First-principles data

Y3TaO7 [Cmcm], Hf substituting for Y (8-fold site), 1 in 12 by MS1 (remark: doubtful: it includes the strain energy of another functional's geometry) → substitution energy 2.91 eV
CuHg₂BSe₄ [I4̄, No. 82], Zn atom occupying a B lattice site, 1-in-5 replacement by LDA → theoretical gap between filled and empty levels 0.000 eV
TaMo₂ intermetallic [P4/mmm, No. 123] by PBEsol → density of states within about 0.4 eV of the Fermi level 0.519 states/eV per atom
Sr₂Zn₂GeSn [P6̄m2, No. 187] by MACE-MPA-0 (machine-learned potential) → lowest optical phonon at the zone centre (negative if imaginary) 44.07 cm⁻¹
Li₄CaSb₂ (lithium calcium antimonide) [R3̄m, No. 166] by PBEsol+D3(BJ) (remark: doubtful: it includes the strain energy of another functional's geometry) → formation energy -0.79 eV per atom
CuBC4N4 [P-43m], W substituting for Cu, 1 in 4 by HSE06 → theoretical gap between filled and empty levels 0.330 eV, net spin moment of the cell 1 μB, largest spin moment on one atom 0.262 μB
RuCo₃Ni₃ intermetallic [R3m, No. 160], (112̄0) facet, slab thickness = 5.0 Å by r2SCAN → density of states within about 0.2 eV of the Fermi level 0.957 states/eV per atom, spin polarisation near the Fermi level -46.54 %, largest spin moment on one atom 2.085 μB
Y₃AlC₃ (yttrium aluminum carbide) [Pmma, No. 51] by SOGGA → density of states within about 0.4 eV of the Fermi level 0.319 states/eV per atom
W₃Se₅Te [Cm, No. 8] by r²SCAN+D3(BJ) → hole mass (harmonic mean over directions) 0.894 m_e
CaRu₂CP [Cmcm, No. 63], (100) facet, slab thickness = 7.5 Å by PET-OMat-S (machine-learned potential) → surface energy 1.55 J/m²
Ca₂Pd₃NiAs₄ (calcium palladium nickel arsenide) [P4̄m2, No. 115], neutral Ni self-interstitial, vs. pure elements, 30 atoms/cell by r²SCAN+rVV10 → formation energy 1.01 eV
Mg₉La₁₇Y intermetallic [I4mm, No. 107] by HISS → density of states within about 0.4 eV of the Fermi level 0.937 states/eV per atom
RhCr₃S₆ (rhodium chromium sulfide) [R3̄, No. 148], Sn atom occupying a Cr lattice site (site 2 of 2), 1-in-9 replacement by PBEsol → substitution energy 1.78 eV
RuRh2Pt6 [C2/m] by PBEsol → volume 14.5 Å³ per atom
RbMgBiCl₆ (rubidium magnesium bismuth chloride) [P312, No. 149], neutral interstitial Li, 27-atom simulation cell by PBEsol → net spin moment of the cell 1 μB, largest spin moment on one atom 0.316 μB
PtAg₃ intermetallic [R3̄m, No. 166], (112̄0) facet, slab thickness = 8.4 Å by mBEEF (remark: doubtful: it includes the strain energy of another functional's geometry) → surface energy 1.04 J/m²
ScZrRuAg intermetallic [P4mm, No. 99], (110) facet, slab thickness = 9.0 Å by HSEsol+SOC (remark: doubtful: it includes the strain energy of another functional's geometry) → surface energy 1.64 J/m²
NaYTl₂Cl₆ (sodium yttrium thallium chloride) [R3̄, No. 148], (112̄0) facet, slab thickness = 15.0 Å by HISS → electron affinity 2.86 eV
TiNb3Co8 [P3m1], neutral Co vacancy (site 2 of 4), 36-atom cell, from the pure elements by PBEsol → formation energy 2.31 eV
CoFe₂Se₄ (cobalt iron selenide) [C2/m, No. 12] by r2SCAN → net magnetic moment 0.66 μB per atom
Au2Ag [I4/mmm] by r2SCAN → density of states within about 0.2 eV of the Fermi level 0.287 states/eV per atom, mean Fermi velocity 11.52 10⁵ m/s
La3Rh7Au2 [C2/m], neutral La-on-Au antisite, 36-atom cell, from the pure elements by PET-OMat-S (machine-learned potential) → formation energy -0.12 eV
Ca₂Zn₃GaGe₄ (calcium zinc gallium germanide) [P4̄m2, No. 115], neutral interstitial C, 30-atom simulation cell by AM05 → density of states within about 0.4 eV of the Fermi level 0.249 states/eV per atom
Co₅Pd intermetallic [P4/mmm, No. 123] by MEAM (force field) → bulk modulus 216 GPa
L12 Fe₃Pt [Pm3̄m, No. 221], Li atom occupying a Fe lattice site, 1-in-24 replacement by r2SCAN → net spin moment of the cell 71.69 μB, largest spin moment on one atom 3.195 μB
Hf₂TiSi₂ (hafnium titanium silicide) [P4/mbm, No. 127], (101) facet, slab thickness = 11.3 Å by HSEsol → work function 3.81 eV
Rh₂Pt intermetallic [P3̄m1, No. 164], neutral Pt vacancy defect, 27-atom simulation cell, Pt-rich chemical potentials by r²SCAN+rVV10 (remark: doubtful: it includes the strain energy of another functional's geometry) → formation energy 1.43 eV
PtPd₈Sn₂ intermetallic [Immm, No. 71] by HISS → theoretical band gap 0.00 eV
MoPd9Ag2 [P4/mmm] by BEEF-vdW → density of states within about 0.4 eV of the Fermi level 0.988 states/eV per atom
CoIn₂ intermetallic [Fddd, No. 70], (010) facet, slab thickness = 7.0 Å by HSEsol (remark: doubtful) → work function 4.09 eV
InSn5 [Cmmm] by r2SCAN (remark: doubtful) → density of states within about 0.2 eV of the Fermi level 0.465 states/eV per atom
Bi₂O₂Se [I4/mmm, No. 139], Si atom occupying a Se lattice site, 1-in-5 replacement by PBEsol (remark: doubtful: the moment doesn't fit the electron count, so bands are partly filled on this k-mesh) → theoretical gap between filled and empty levels 0.000 eV